Computed values

DFT-PBEsol gives V2CN (space group P-6m2) a cell volume per atom of 10.0 Å3/atom. TM gives tetragonal Zr8In (space group I4/mmm, No. 139) a cell volume per atom of 22.6 Å3/atom. DFT-HSE06 gives tetragonal RbSrSb (space group P4/nmm, No. 129) a cell volume per atom of 46.2 Å3/atom. mBEEF predicts that half-Heusler ScPdSb has a cell volume per atom of 21.0 Å3/atom. DFT (LDA) gives hexagonal MgZnO2 (space group P-6m2, No. 187) (pressurized to 4.5 GPa) a cell volume per atom of 10.7 Å3/atom. mBEEF predicts that orthorhombic In2AlBP4 (space group Amm2, No. 38) has a cell volume per atom of 20.4 Å3/atom. r2SCAN+rVV10 gives orthorhombic RuNO2F6 (space group Cmmm, No. 65) (pressurized to 6 GPa) a cell volume per atom of 10.8 Å3/atom. PET-OMAD-S+D3(BJ) (machine-learned potential) predicts that cubic K2RbIrH6 (space group Fm-3m, No. 225) has a cell volume per atom of 14.3 Å3/atom. DFT-HSE06 predicts that tetragonal Sc3Rh2Zn (space group P4/mmm, No. 123) has a cell volume per atom of 17.3 Å3/atom. PBEsol+D3 predicts that tetragonal CaAl4 (space group I4/mmm, No. 139) has a cell volume per atom of 20.5 Å3/atom. r2SCAN+D3(BJ) gives cubic xenon (space group Pm-3n, No. 223) a cell volume per atom of 65.4 Å3/atom. DFT-HSE06 gives tetragonal CuAuSn (space group I4/mmm, No. 139) a cell volume per atom of 18.3 Å3/atom.